DFT (r2SCAN) gives PtLa5Se4 [I4/mmm] an EPC constant λ of 0.49, a relative contribution of the three lowest phonon branches to λ of 49 %, a Tc of 0.47 K, a Tc^aniso of 0.80 K, a Tc (McMillan) of 0.56 K and a Tc^AD of 0.58 K. DFT (r2SCAN) gives BeCN2 [I-42d] a vibrational frequency with the highest IR intensity of 2141 1/cm, an intensity of the strongest infrared line of 2265 km/mol, an IR intensity summed over all modes of 4877 km/mol and a highest longitudinal-optic (LO) polar mode frequency of 2295 1/cm. r2SCAN + SOC gives CB electrons in ordered Ga1.5Al0.5O3 [P-1] a 600 K Seebeck coefficient when doped to 1e+18 carriers per cubic centimeter of -431 uV/K, a 600 K Seebeck coefficient when doped to 1e+19 carriers per cubic centimeter of -238 uV/K and a 600 K Seebeck coefficient when doped to 1e+20 carriers per cubic centimeter of -84 uV/K. DFT (r2SCAN) gives magnesium thiogallate (MgGa2S4) [C2/c] a vibrational frequency with the highest IR intensity of 285 1/cm, an intensity of the strongest infrared line of 203 km/mol, an IR intensity summed over all modes of 2620 km/mol and a highest longitudinal-optic (LO) polar mode frequency of 444 1/cm. r2SCAN+rVV10 predicts that ordered W0.25Mo0.75Se2 [P-6m2] (600 K) has a phonon thermal conductivity of 17 W/mK, a lattice contribution to thermal conductivity in the isotopically pure limit of 18 W/mK, a κL at 100 nm grain size of 9.8 W/mK, a phonon thermal diffusivity Dph of 8.7 mm²/s, an isochoric heat capacity Cv of 1.96 MJ/(m³ K) and a specific-heat-weighted anharmonic phonon linewidth in percent of frequency of 0.61. DFT (r2SCAN) predicts that KZn2BO3Br2 [R32] has a peak center of the strongest Raman line of 62 1/cm, a Raman peak area percent (strongest line) of 61, a differential Raman cross section per unit volume of the strongest line of 67 ×10⁻⁹ per cm per sr, a sum of the scattering efficiencies of all Raman lines of 110 ×10⁻⁹ per cm per sr and an average high-frequency dielectric constant ε∞ of 2.56. r2SCAN+U and HSE06 gives Ti2O2F3 [Cc] a 11 component of the elastic stiffness tensor in Voigt notation of 236 GPa, a 12 component of the elastic stiffness tensor in Voigt notation of 68.7 GPa, a 13 component of the elastic stiffness tensor in Voigt notation of 51.3 GPa, a 22 component of the elastic stiffness tensor in Voigt notation of 167 GPa, a 23 component of the elastic stiffness tensor in Voigt notation of 85.2 GPa and a 33 component of the elastic stiffness tensor in Voigt notation of 173 GPa. DFT (r2SCAN) gives LiAlSi [F-43m] (at 600 K) a Λ_median of heat-carrying phonons of 15 nm, a median group velocity of heat-carrying phonons of 4.6 km s⁻¹ and a median lifetime of heat-carrying phonons of 2.7 ps.